Simulation summary

At the r2SCAN+D3(BJ) level, BaCaSr4In2O2 (space group I4/mmm) shows a density of states within about 0.2 eV of the Fermi level of 0.736 states/eV per atom. At the HSE06 hybrid DFT level, MnFeZn4 (space group P4/mmm) (+1.6% uniaxial strain along [100]) shows a density of states within about 0.2 eV of the Fermi level of 0.256 states/eV per atom, a spin polarisation near the Fermi level of -22.29 % and a largest spin moment on one atom of 4.218 μB. According to AM05, ZrHfPt (space group P4/nmm) has a density of states within about 0.2 eV of the Fermi level of 0.516 states/eV per atom. At the DFT-LDA level, Sr3ZnO (space group Pm-3m) shows a density of states within about 0.2 eV of the Fermi level of 0.956 states/eV per atom. According to HSEsol, In4NSb3 (space group P3m1) has a density of states within about 0.2 eV of the Fermi level of 0.120 states/eV per atom. At the r2SCAN meta-GGA level, PdCu3 (space group Cmcm) (on the lattice of PdZn3) shows a density of states within about 0.2 eV of the Fermi level of 0.335 states/eV per atom. At the optB86b-vdW level, SrSn5 (space group P6/mmm) (remark: doubtful) shows a density of states within about 0.2 eV of the Fermi level of 0.467 states/eV per atom. At the r2SCAN+SOC level, Mg3Cu2Pb (space group P4/mmm) shows a density of states within about 0.2 eV of the Fermi level of 0.292 states/eV per atom.